Calculated properties

CrNi4 (I4/m) by HSE => volume 10.4 Å³ per atom
10H-SiC (P3m1), +1% axial strain along [0001] at fixed cross-section by GFN1-xTB (tight binding) => energy relative to the unstrained cell 1.567 meV/atom, uniaxial stress, positive in tension 4.410 GPa
ZnZr3 (P6_3/mmc) by r²SCAN => energy of formation -0.10 eV per atom
CaV2O6 (C2/m) by G0W0+BSE => binding energy of the lowest direct exciton 2.078 eV, energy of the lowest bright exciton 3.024 eV, refractive index at 589 nm with excitons 1.987